Simulation summary

unsupported (001) nanosheet comprising 6 cationic layers of orthorhombic Pca21-HfO2, polarization along c, 1 F⁻ adsorbed on the positive surface and 1 H⁺ on the negative surface per 26 Å² cell by one-shot HSE06 on r2SCAN+rVV10 orbitals and geometries (remark: not checked against measurements; sensitive to the arrangement of H; the k-mesh can miss a band edge) -> ionization potential (IP) on the positive-polarization side 7.10 eV, IP on the negative side of the polarization 7.19 eV, E_vac − E_CBM at the positive polar face 2.01 eV, P− surface electron affinity 2.10 eV, computed band gap (counting any surface states) 5.09 eV
clean (110) facet of W, reaction [C2H3O2]* + MoO2Cl2 → Cl* + [C2H3O2]MoO2Cl* at a full inhibitor layer of acetic acid (bound by AcOH → C2H3O2* + ½ H2; 7.4 per nm²), less one molecule per cell,, 1.48 nm² supercell, gas pressure 10 Pa by transition-state theory on optB88-vdW//r2SCAN+rVV10 (remark: not checked against measurements; from a constrained structure, not a true saddle; with estimated vibrations) -> Ea(from adsorbed state, 400 °C) in the Arrhenius rate law 1.30 eV, log10 k_fwd (k_fwd in s⁻¹, adsorbed reactant) at 400 °C 3.5, log10 of the rate constant of the reverse reaction in s⁻¹ at 400 °C 10.7, log10 of the forward rate per site in s⁻¹ at 400 °C, ignoring the reverse reaction -2.4
cubic Al3Sc [Pm-3m], Ni on the Sc site, rich limits from the elemental reference phases or the onset of spontaneous vacancy formation, neglecting secondary compound phases by optB86b-vdW on r2SCAN geometries (remark: not checked against measurements) -> solution energy of Ni under Al-rich conditions, relative to bulk Ni -0.02 eV, solution energy of Ni under Sc-rich conditions, relative to bulk Ni 1.89 eV
reaction Ru(MeCp)2(g) + 31 O3(g) → Ru(s) + 12 CO2(g) + 31 O2(g) + 7 H2O(g) by r2SCAN+rVV10//rev-vdW-DF2 (remark: this method missed its lab check, putting depositions too far uphill) -> ΔE_rxn (electronic) -119.50 eV, reaction free energy at 200 °C with each gas at 1 bar -131.40 eV, reaction free energy at 300 °C with each gas at 1 bar -134.01 eV, reaction free energy at 400 °C with each gas at 1 bar -136.54 eV